First-principles data

DFT (PBEsol) predicts that BaAg₄Sb₂ (P4₂/mnm, no. 136) has a bulk modulus of 68 GPa.

SevenNet-l3i5 (machine-learned potential) gives silver on the nickel site in CoNi₂CuAl₄ (R3̄m, no. 166) (1 in 8) a substitution energy of 1.82 eV.

EAM (force field) gives AgPd₇Al (Imm2, no. 44) a volume of 15.1 Å³ per atom.

r2SCAN+rVV10 gives the (112̄0) Pb₂SnSSe₂ surface (P3̄m1, no. 164) (8.5 Å film) an ionization potential of 4.49 eV.

DFT (r2SCAN) predicts that Sc5IrNi4 (P4/mmm) has a volume of 15.8 Å³ per atom.

DFT (r2SCAN) gives copper on the titanium site in baddeleyite titanium dioxide (1 in 8) a substitution energy of 10.20 eV.

rVV10 gives a 2D form of MgV₂Cl₆ (C2/m, no. 12) (1 layer) (remark: not the ground state) an energy of formation of -1.54 eV per atom.

DFT (PBEsol) gives a neutral Fe-on-Ir antisite in Hf2FeIr (P4/mmm) (32-atom cell) a density of states within about 0.4 eV of the Fermi level of 0.623 states/eV per atom, a spin polarisation near the Fermi level of 33.31 % and a largest spin moment on one atom of 0.968 μB.

DFT (r2SCAN) predicts that the (101) CuAl₂Se₄ surface (I4̄2m, no. 121) (4.8 Å film) has a work function of 6.11 eV.

DFT (PBEsol) gives the (001) NiAu surface (P4/nmm, no. 129) (13.9 Å film) a surface energy of 1.16 J/m².

DFT (r2SCAN) gives the (112̄0) Au₃In₃Sn surface (R3̄, no. 148) (8.2 Å film) a surface energy of 0.50 J/m².

PBEsol+U gives the (010) double perovskite In₂MnNiO₆ surface (5.3 Å film) an ionization potential of 6.10 eV.

MS0 predicts that ytterbium on the lutetium site in zircon lutetium orthovanadate (1 in 6) (remark: doubtful: it includes the strain energy of another functional's geometry) has a substitution energy of -0.46 eV.

DFT (PBEsol) gives In substituting for Pd in delta-Pd2Al3 (P-3m1) (1 in 18) a density of states within about 0.4 eV of the Fermi level of 0.224 states/eV per atom.

HISS predicts that Co₃Ag₄Cu₅ (P3m1, no. 156) has a density of states within about 0.4 eV of the Fermi level of 0.253 states/eV per atom, a spin polarisation near the Fermi level of -12.32 % and a largest spin moment on one atom of 1.953 μB.

DFT (PBEsol) gives the (001) surface of silica (SiO₂) (P2₁/c, no. 14) (4.1 Å film) an ionization potential of 8.29 eV. When SiO2 (amorphous) is measured, the ionisation energy is 9.4 eV.